DFT results

TiCuZnIn (No. 47) by MS-B86bl => DOS within ~0.2 eV of EF 0.773 states/eV per atom, avg. Fermi velocity vF 3.489 10⁵ m/s
Zr3Al (No. 59), on the lattice of Zr3Sn by optB86b-vdW (remark: doubtful: the average over energy may be far from the value at the Fermi level itself, and can even change the other way) => DOS within ~0.2 eV of EF 1.005 states/eV per atom
CaTaP2 (R-3m) by r2SCAN+SOC => DOS within ~0.2 eV of EF 0.499 states/eV per atom, avg. Fermi velocity vF 4.525 10⁵ m/s
WPd3 (No. 139) by HISS => DOS within ~0.2 eV of EF 0.439 states/eV per atom, avg. Fermi velocity vF 5.880 10⁵ m/s
PdPt5 (No. 12) by DFT-PBEsol => DOS within ~0.2 eV of EF 1.801 states/eV per atom
Ga5N2PSbAs (No. 8) by DFT-PBEsol => DOS within ~0.2 eV of EF 0.106 states/eV per atom
LaAgZnIn (No. 216) by vdW-DF3-opt2 => DOS within ~0.2 eV of EF 0.406 states/eV per atom, avg. Fermi velocity vF 7.880 10⁵ m/s
ζ′-Au5Sn, -0.75% uniaxial strain along [0001] by DFT (r2SCAN) => DOS within ~0.2 eV of EF 0.272 states/eV per atom